Calculated properties

Task: estimate the r²SCAN + Landauer transport result for the Co_Si substitutional defect at the (110) twin boundary of MnP-type NiSi (1.47 solute atoms/nm²) (remark: this method missed its lab check on pure metals' clean boundaries; the functionals differ widely on the added resistance; what a magnetic solute adds depends strongly on the functional; may not be converged).
Answer: specific resistance of one spin channel alone (spin up) 2.52 fΩ m² and specific resistance of one spin channel alone (spin down) 2.67 fΩ m²

Task: estimate the r²SCAN + spin-orbit coupling result for CuLuAs<sub>2</sub> in P4/nmm, No. 129 (r2SCAN-optimized geometry).
Answer: ballistic conductance per area (across the (001) plane) 0.0835 ×10¹⁵ S/m², ballistic conductance per area (across the (100) plane) 0.508 ×10¹⁵ S/m², ballistic conductance per area (across the (110) plane) 0.435 ×10¹⁵ S/m², ballistic conductance per area (across the (101) plane) 0.473 ×10¹⁵ S/m² and ballistic conductance per area (across the (111) plane) 0.420 ×10¹⁵ S/m²

Task: estimate the transition-state theory on optB88-vdW//r²SCAN+rVV10 result for the reaction O-H* + RuCp2 → O-Ru(C5H5)* + CpH (RuCp2 = bis(cyclopentadienyl)ruthenium) on amorphous SiO2 with 4.1 OH per nm² (1.45 nm² cell, gas at 10 Pa) (remark: r2SCAN+rVV10 missed its lab check on sticking probabilities; one patch of a glass that a learned potential made; the reference surface relaxed to a lower form; the slab has a lower form).
Answer: log10 of the reaction probability per collision (250 °C) -11.6

Q: What does DFT (PBEsol) give for In-site Ge in wurtzite InN in P6<sub>3</sub>mc, No. 186 (in the q = +1 charge state) (remark: the host's gap nearly or wholly closes in this functional)?
A: The stretching force constant between Ge and N (the nearest N) is 8.8 eV/Å² and the stretching force constant between Ge and N (the 2nd to 4th nearest N) is 8.2 eV/Å².

Q: What does RPBE//r²SCAN+rVV10 give for the reaction Si3H8(g) → SiH(SiH3)2* + H* (dissociative adsorption) at the two atoms of one dimer (bare Ge and bare Ge) on otherwise H-passivated Ge(001)-2×1 surface (surface cell area 2.56 nm²) (remark: r2SCAN+rVV10 missed its lab check on barriers)?
A: The activation barrier (from the adsorbed state) is 0.26 eV, the transition-state energy (relative to the separated reactants) is 0.66 eV, the reverse barrier is 1.52 eV and the overall barrier (largest rise from any state to a later one) is 0.66 eV.

Q: What does RPBE on rescaled r²SCAN geometries give for hydrogen trapped by the titanium vacancy in TiSi in Pnma, No. 62 (remark: not checked against measurements)?
A: The log10 of the vacancies per host atom needed to trap half of the H (100 °C) is -4.0, the log10 of the vacancies per host atom needed to trap half of the H (400 °C) is -2.4 and the log10 of the vacancies per host atom needed to trap half of the H (800 °C) is -1.7.

Q: What does DLPNO-CCSD(T)/CBS//B3LYP-D4 plus ωB97M-V/SMD solvation give for Si-H bond oxidation by ClO⁻ in water (Si cluster model SiH(SiH<sub>3</sub>)<sub>2</sub>-H) (3 additional explicit water molecules, 1 M etchant, single-step oxidation, alternative to the lowest pathway found) (remark: this method missed its lab check)?
A: The Gibbs energy barrier at 25 °C (largest rise from the reactants or any minimum reached first) is 91.3 kJ/mol.

Q: What does PBE0-D3(BJ)//ωB97X-D3(BJ) give for the reactant-complex minimum on the gas-phase potential energy surface for MoOF<sub>4</sub> + cyclo[OSiH<sub>2</sub>OSiH<sub>2</sub>OSiH<sub>2</sub>] → MoO(OSiH<sub>2</sub>OSiH<sub>2</sub>OSiH<sub>2</sub>F)F<sub>3</sub> (singlet; second reactant: a molecular model of a siloxane ring of three Si; surface modeled: silica) (remark: not checked against measurements)?
A: The enthalpy at 298 K relative to the separated reactants is -48.1 kJ/mol.

Q: What does harmonic transition-state theory on rev-vdW-DF2 give for the dissociation of adsorbed AlI into adsorbed Al and adsorbed I on Al/Co-terminated CoAl(110) (remark: this method missed its lab check on barriers; an earlier saddle may be higher)?
A: The log10 of the forward rate constant in s⁻¹ (200 °C) is 8.2, the log10 of the forward rate constant in s⁻¹ (300 °C) is 8.9, the log10 of the forward rate constant in s⁻¹ (400 °C) is 9.4, the log10 of the backward rate constant in s⁻¹ (300 °C, per site at unit coverages) is 7.7 and the log10 of the reaction probability per collision from the gas (300 °C) is 0.0.

Q: What does rev-vdW-DF2 give for Al(Me-amd) adsorbed on Ru(0001) (Me-amd: N,N'-dimethylacetamidinate)?
A: The shortest bond from adsorbate Al to surface Ru is 2.42 Å, the shortest bond from adsorbate N to surface Ru is 2.16 Å, the shortest bond from adsorbate C to surface Ru is 2.22 Å, the Al-N bond length within the adsorbate is 1.94 Å, the longest C-N bond length within the adsorbate is 1.48 Å and the Al-C bond length within the adsorbate is 2.51 Å.

Q: What does r²SCAN-D4//ωB97X-D3(BJ) give for the gas-phase dissociative ionization e⁻ + GeF4(PMe3) → GeF4⁺ + PMe3 + 2 e⁻ (remark: not checked against measurements)?
A: The thermochemical threshold energy at 0 K is 15.29 eV.

Q: What does HSE06 hybrid DFT give for substitutional Cl at the O site in a-InGaZnO with In:Ga:Zn = 10:1:1 (at the oxygen site whose three bonds to indium measured 2.01, 2.12 and 2.14 Å before defect formation) (remark: a learned potential made the glass; not checked against measurements; one site in one model)?
A: The reaction energy of filling the O vacancy (negative if favourable) (from ½Cl2, charge 0 when empty and +1 when filled, Fermi level at the conduction band minimum) is -1.41 eV and the reaction energy of filling the O vacancy (negative if favourable) (from ½Cl2, charge +2 when empty and +1 when filled, Fermi level at the conduction band minimum) is -1.69 eV.

Q: What does optB88-vdW//rev-vdW-DF2 give for Br atom transfer from adsorbed SiBr<sub>2</sub> to the Si-terminated C54-TiSi<sub>2</sub>(111) surface, leaving SiBr* (remark: the same calculation in rev-vdW-DF2 missed its lab check)?
A: The activation barrier from the adsorbed reactant is 0.50 eV and the energy of the transition state relative to the gas-phase reactant is -1.49 eV.

Q: What does harmonic transition-state theory on optB88-vdW//rev-vdW-DF2 give for splitting of chemisorbed SiI<sub>2</sub> into adsorbed SiI and an iodine adatom on Si-terminated MoSi<sub>2</sub>(112) with the tetragonal structure (remark: the same calculation in rev-vdW-DF2 missed its lab check on barriers)?
A: The log10 of the reaction probability per collision from the gas (300 °C) is 0.0.

Q: What does optB88-vdW//rev-vdW-DF2 give for the reaction IrH(PF3)3* → Ir(PF3)3* + H* on Al/Ir-terminated IrAl(110) (remark: this method puts whole depositions too far uphill)?
A: The reaction energy (each species adsorbed separately) is -0.19 eV.

Q: What does RPBE//rev-vdW-DF2 give for the CHCHCHCCHCHC + O → CCHCHCCHCHC + OH reaction with all species adsorbed on Rh(211) (remark: not checked against measurements)?
A: The reaction energy (each species adsorbed separately) is -0.70 eV.

Task: estimate the r²SCAN + transition-state theory with a kT/h prefactor result for V_O defect in the interface region of a-HfO<sub>2</sub> on a-In<sub>2</sub>O<sub>3</sub> (1.0 Å into the amorphous HfO2 from interface 1, total charge +2, reaction: among the atoms of H in the O vacancy + H on a nearby anion, a step that breaks In-H, Hf-H and O-H and forms In-H, Hf-H and O-H) (remark: one path at one site in one model; a more direct path may be much lower; not checked against measurements).
Answer: log10 of the zero-point-corrected forward rate per second (at 125 °C) -5.2, log10 of the zero-point-corrected forward rate per second (at 400 °C) 2.4, log10 of the zero-point-corrected reverse rate per second (at 125 °C) -5.3 and log10 of the zero-point-corrected reverse rate per second (at 400 °C) 2.4

Task: estimate the ωB97M-V//ωB97X-D3(BJ) result for the gas-phase dissociative ionization e⁻ + Mo(MeCp)(CO)2 → Mo(MeCp)(CO) + CO⁺ + 2 e⁻ (remark: not checked against measurements; a ground state's spin is unsure).
Answer: thermochemical threshold energy at 0 K 16.17 eV

Q: What does LAK on r²SCAN geometries give for an O atom (bonded to 2 Ga and 1 Zn; to 1 In, 2 Ga and 1 Zn without the defect; 2.56 Å from the defect) at an O vacancy (charge +2; the missing O was bonded to 1 Ga and 2 Zn; nearest metals Ga at 2.0 Å, Zn at 2.1 Å, Zn at 2.7 Å, Ga at 3.1 Å and Ga at 3.1 Å) in amorphous InGaZnO4 (cooled at 3 K/ps) (remark: such values missed their lab check; a learned potential made the glass; the structure isn't a minimum in HSE06; includes a lasting rearrangement of the glass)?
A: The quadrupole coupling C_Q of ¹⁷O is 5.83 MHz.

Task: estimate the r²SCAN ΔSCF on r²SCAN+rVV10 geometries result for a surface Hf atom (bonded to 6 O, and to Cl of the adsorbate; 1.1 Å below the adsorbate-free surface's top heavy atom) beside reacted TiCl4 (split into Cl3Ti (on Hf and O) and Cl (on Hf)) on bare monoclinic HfO2(001) (coverage 0.95 per nm²) (remark: its lab check passed, but had no case like this; the surface is metastable, as it has a lower form; its calibration, in a metal, may not carry over; other products may be lower; less sure for a transition metal in a compound).
Answer: core-level Hf 4f7/2 binding energy (from the vacuum level of the adsorbate-free surface, calibrated to one measured line) 21.97 eV

Q: What does HSE06 ΔSCF on r²SCAN+rVV10 geometries give for a Si atom (in C3H7Cl2Si; bonded to C and 2 Cl, and to Si of the surface) of the adsorbed product of the step Si-H* + Si(nPr)Cl3 → Si-Si(nPr)Cl2* + HCl on Si(100)-(2×1), with one H on each dimer atom (coverage 0.85 per nm²) (remark: not checked against measurements; the product may have lower forms)?
A: The core-level Si 2p3/2 binding-energy shift (relative to Si bonded to C and 3 Cl in gaseous Si(nPr)Cl3) is -2.74 eV.

Task: estimate the scalar-relativistic CCSD(T) result for an isolated neutral Kr–La atom pair (lowest-energy state found, zero impact parameter, as a function of c.m. collision energy) (remark: not checked against measurements; less sure, as one determinant describes the pair poorly).
Answer: distance of closest approach (at 3 eV) 2.318 Å

Q: What does r²SCAN on r²SCAN+rVV10 geometries give for an N atom (in C6H16NSi; bonded to 2 C and Si, and to Si of the surface) of reacted SiH3(NiPr2) (split into C6H16NSi (on Co and Si) and H (on Co and Si)) on clean Si-Co-Si trilayer-terminated CoSi<sub>2</sub>(111) (coverage 0.91 × 10¹⁴ cm⁻²) (remark: other products may be lower)?
A: The Bader charge of N (ground state) is -1.47 e, the Bader charge of N (with the core hole, counting its charge) is -1.30 e and the adsorbate's gain of Bader electrons with the core hole (which overstates the charge transfer) is 0.56.

Q: What does r²SCAN+rVV10 give for polar orthorhombic HfO<sub>2</sub> with Ti substituting for 12.5% of the cations ((001) film, 0% epitaxial strain, one Hf<sub>28</sub>Ti<sub>4</sub>O<sub>64</sub> SQS supercell) (remark: not checked against measurements)?
A: The mean static permittivity (at fixed strain) is 25.4, the static permittivity normal to the film (at fixed strain) is 26.6, the mean optical permittivity is 5.01, the static permittivity along the long axis a (at fixed strain) is 21.8, the static permittivity along b (at fixed strain) is 27.6 and the static permittivity along the polar axis c (at fixed strain) is 26.6.

Q: What does ωB97M-V//ωB97X-D3(BJ) give for the reaction GeH<sub>3</sub>(NH<sub>2</sub>)⁺(g) → GeH<sub>2</sub>(NH<sub>2</sub>)(g) + H⁺(g) (remark: not checked against measurements)?
A: The dissociation energy at 0 K is 7.80 eV.

Q: What does CCSD(T)//ωB97X-D3(BJ) give for gaseous In(OiPr) (name: isopropoxoindium) (remark: not checked against measurements)?
A: The vertical ionization energy is 8.65 eV, the adiabatic ionization energy is 8.33 eV, the adiabatic electron affinity is 0.20 eV and the anion vertical detachment energy is 0.26 eV.

Q: What does r²SCAN+rVV10 give for Si<sub>2</sub>Cl<sub>6</sub> adsorbed at the bare (010) face of β-Ga<sub>2</sub>O<sub>3</sub> (undissociated, 0.73 molecules/nm²) (remark: partly dissociated, with a bond stretched by over 18%; the surface is metastable, as it has a lower form; at best metastable, as a reacted form is lower in r2SCAN+rVV10)?
A: The shortest bond from adsorbate Cl to surface Ga is 2.22 Å, the shortest bond from adsorbate Si to surface O is 1.67 Å, the largest change in Si-Cl bond length on adsorption is 0.498 Å and the largest change in Si-Si bond length on adsorption is 0.021 Å.

Task: estimate the HSE06 hybrid DFT result for substitutional F at the O site in a-InGaZnO with In:Ga:Zn = 2:2:1 (at an O site with original bond lengths of 1.83 and 1.99 Å (Ga–O) and 2.14 Å (In–O), E<sub>F</sub> at the CBM, relative to ½F<sub>2</sub> and ½O<sub>2</sub>) (remark: a learned potential made the glass; not checked against measurements; one site in one model).
Answer: formation energy (charge +1) -0.97 eV and formation energy (charge -1) 0.72 eV

Task: estimate the ωB97X-D3(BJ) result for gaseous ZrMeF2⁺ (singlet, cation of: difluoro(methyl)zirconium).
Answer: zero-point energy 1.041 eV, lowest harmonic wavenumber 38 cm-1 and highest harmonic wavenumber 3111 cm-1

Q: What does PBEsol on r²SCAN+rVV10 geometries give for a free-standing (110) film of 8 cation layers cut from cubic (fluorite, Fm-3m) CeO2 (with 4 H2O taken up on each face per 42 Å² cell) (remark: the same calculation in r2SCAN+rVV10 missed its lab check)?
A: The surface energy (mean of both faces, relative to the crystal and free H2O at 0 K) is -0.24 J/m2 and the energy change from the bare film (per H2O taken up, negative if favorable) is -0.906 eV.

Task: estimate the r²SCAN on r²SCAN+rVV10 geometries result for a surface O atom (bonded to Cl of the adsorbate; accepting an H bond from O; 0.3 Å below the adsorbate-free surface's top heavy atom) beside reacted ClF3 (split into ClFO (with O from the slab, with no bond to the surface) and 2 × F (on Al)) on amorphous Al<sub>2</sub>O<sub>3</sub> surface with OH at an areal density of 7.2 nm⁻² (coverage 0.90 × 10¹⁴ cm⁻²) (remark: one small patch, and a learned potential made the glass; the surface is metastable, as it has a lower form; other products may be lower; less sure, as electrons probably drifted into a level that the hole pulls down).
Answer: Bader charge of O (with the core hole, counting its charge) -0.50 e

Q: What does RPBE on r²SCAN geometries give for an extra Ru atom in amorphous Ta50N32O18 (relaxed from the largest voids, mean over sites) (remark: the same calculation in r2SCAN missed its lab check; a learned potential made the glass; other atoms move most in some hops; the glass settled further at some sites; single hops understate the barrier to diffusion)?
A: The barrier of the easiest single hop is 1.48 eV and the solution energy at the easiest hop's saddle (against bulk Ru) is 2.28 eV.